Within r2SCAN, monoclinic Sn3GeO5 (space group P21, No. 4) (remark: signs depend on the cell's orientation) is found to have a piezoelectric matrix element e14 (stress-charge form) of -0.43 C/m2, a piezoelectric matrix element e16 (stress-charge form) of 0.14 C/m2, a piezoelectric matrix element e21 (stress-charge form) of 0.21 C/m2, a piezoelectric matrix element e22 (stress-charge form) of -0.08 C/m2, a piezoelectric matrix element e23 (stress-charge form) of 0.11 C/m2 and a piezoelectric matrix element e25 (stress-charge form) of 0.02 C/m2.
Within r2SCAN, triclinic ZnTiSb2O6 (space group P1, No. 1) (remark: signs depend on the cell's orientation) is found to have a nonlinear optical coefficient d13 of -1.05 pm/V, a nonlinear optical coefficient d12 of 1.02 pm/V, a nonlinear optical coefficient d14 of 0.07 pm/V and a nonlinear optical coefficient d23 of -0.06 pm/V.